First-principles data

orthorhombic perovskite SmGaO3
functional: r²SCAN
remark: 4f levels left out
theoretical band gap E_g: 4.66 eV

MgB2O4 [Pbcn], temperature: 300
functional: Boltzmann equation in the hybrid HSE06
average lattice thermal conductivity at 300 K (HSE06): 6.68 W/mK
LTC in the most thermally resistive direction at 300 K from the phonon Boltzmann equation at the HSE06 level: 3.73 W/mK
max-to-min anisotropy ratio of the phonon thermal conductivity at 300 K from HSE06 BTE calculations: 3.24
average phonon linewidth-to-frequency ratio at 300 K from the Boltzmann transport equation with HSE06: 2.19 %
relative coherence contribution to the lattice thermal conductivity at 300 K (BTE, HSE06): 8.96 %

MnFeB2 [Amm2]
functional: r²SCAN+DMFT at 600 K with a fixed double counting
sensitivity of the electrical resistivity to a factor-of-ten decrease in the assumed scattering rate: 17 %
paramagnetic DMFT electronic thermal conductivity at 600 K: 14.5 W/mK

Ag2HgSiS4 [Pna21], (310) surface
functional: r²SCAN
remark: perhaps lowered by a distortion
surface formation energy: 0.22 J/m²

ScZr5N4 [C2/m]
functional: r²SCAN
incompressibility: 179 GPa

LiTiPd6 [Fm-3m], (331) slab
functional: r²SCAN
surface formation energy: 1.69 J/m²

Li2FeW2O8 [P-1]
functional: r²SCAN+U
net spin moment: 0.00 Bohr magnetons per atom

Pd2InAl [P4/mmm], wavelength: 555, thickness: 200
functional: PBEsol
minimum ħω_p over polarizations: 6.69 eV
second-largest principal plasma energy ħω_p as a fraction of the largest: 1
power reflection coefficient at 555 nm: 46 %
plasmonic figure of merit −ε′/ε″ at 555 nm: 0.07
L* value: 73.8
CIELAB a*: -2

Ni3Au4 [I4/mmm]
functional: r²SCAN
remark: the magnetic order is undecided
maximum local moment m_max: 0.74 Bohr magnetons
magnetization: 0.13 T
absolute spin polarisation at the Fermi level: 23 %
energy of the lowest non-ferromagnetic order relative to the ferromagnetic state: 1 meV per magnetic atom

CdZn3S4 [P-43m]
functional: Boltzmann equation in r²SCAN
Wigner coherence term as a fraction of the total lattice thermal conductivity at 300 K (r2SCAN, Boltzmann transport): 1.22 %
lattice thermal conductivity anisotropy ratio κ_max/κ_min at 300 K (BTE, r2SCAN): 1.00
lowest principal lattice thermal conductivity at 300 K from the phonon Boltzmann equation with r2SCAN force constants: 14.98 W/mK
average phonon linewidth-to-frequency ratio at 300 K from the Boltzmann transport equation with r2SCAN: 1.48 %
lattice thermal conductivity (κ_xx + κ_yy + κ_zz)/3 at 300 K in r2SCAN: 14.98 W/mK

monoclinic ScOF
functional: r²SCAN
density: 3.87 g/cm³
signed distance to the hull of all other phases (positive above): -28 meV/atom
cohesive energy (E_coh): 6.64 eV per atom

HgBiP [P3m1]
functional: optB86b-vdW
density: 9.26 g/cm³
signed distance to the hull of all other phases (positive above): 125 meV/atom
electronic DOS g(E_F): 0.28 per eV per atom

MoCuZn2 [P4/mmm]
functional: r²SCAN
atomic volume: 13.6 Å3/atom

MgCd2Te3 [Cc]
functional: r²SCAN with the gap of HSE06, with independent particles
imaginary part of the film's refractive index at 193 nm: 2.02
thin-film refractive index (n) at λ = 193 nm: 2.09

zircon (ZrSiO4)
functional: Boltzmann equation in r²SCAN
Wigner coherence term as a fraction of the total lattice thermal conductivity at 300 K (r2SCAN, Boltzmann transport): 1.68 %
lattice thermal conductivity anisotropy ratio κ_max/κ_min at 300 K (BTE, r2SCAN): 1.19
lowest principal lattice thermal conductivity at 300 K from the phonon Boltzmann equation with r2SCAN force constants: 20.21 W/mK
average phonon linewidth-to-frequency ratio at 300 K from the Boltzmann transport equation with r2SCAN: 0.89 %
lattice thermal conductivity (κ_xx + κ_yy + κ_zz)/3 at 300 K in r2SCAN: 21.52 W/mK
measured: thermal conductivity = 5.02 W/(m K) (zircon, ceramic, 298 K)

Ag2Cu2TiS4 [I-42m], carriers: both
functional: a thermal average over PBEsol's bands (fitted to HSE06's, with spin-orbit coupling)
conductivity effective mass of holes from the HSE06 band structure: 0.863 mₑ